DFT results

| formula | space group | case | theory | remark | result |
|---|---|---|---|---|---|
| trirutile Ta2VO6 | - | magnesium on the tantalum site (Mg_Ta), on 1 of 8 sublattice sites | Hartree-Fock | not the ground state; doubtful | computed widest gap near the Fermi level 9.297 eV |
| KLiPdCl6 | P312 | Br substituting for Cl, 1 in 36 | HSE | - | computed widest gap near the Fermi level 2.596 eV; computed gap between filled and empty levels 2.596 eV |
| C2HO2 | P21/m | N substituting for O (site 4 of 4), 1 in 16 | r2SCAN+D3(BJ) | - | computed widest gap near the Fermi level 2.438 eV; computed gap between filled and empty levels 0.213 eV |
| Sc4In3AlN8 | Pm | - | DD-RSH-CAM | - | computed widest gap near the Fermi level 2.568 eV; computed gap between filled and empty levels 2.568 eV |